Computed values

BiO<sub>12</sub>P<sub>3</sub>Pb<sub>3</sub> (#9) | r2SCAN0 | calculated band-gap energy: 6.2 eV
rock-salt CTa (#225) | SCAN | bulk modulus K: 348 GPa [expt.: bulk modulus = 330 GPa]
gamma-N<sub>4</sub>Si<sub>3</sub> (#227) | r²SCAN | calculated direct band gap: 4.06 eV [expt.: band gap = 4.8 eV (c (cubic))]
skutterudite As<sub>3</sub>Co (#204) | B3LYP | elastic constant C<sub>33</sub>: 241 GPa | elastic constant C<sub>44</sub>: 83.9 GPa | elastic constant C<sub>66</sub>: 83.9 GPa
MoO<sub>5</sub>V (#85) | rev-vdW-DF2 | formation enthalpy: -2.2 eV/atom
tetragonal BiOBr (P4/nmm) | revPBE+D3 | highest Γ phonon frequency (with NAC): 504 cm-1
cubic B<sub>6</sub>Si | vdW-DF-cx | calculated band-gap energy: 0.0 eV [expt.: B6Si (Pnnm): band gap = 0.5 eV (approximate)]
orthorhombic AlO<sub>3</sub>Sm | r2SCAN+rVV10 | static k value: 19 [expt.: static permittivity = 19]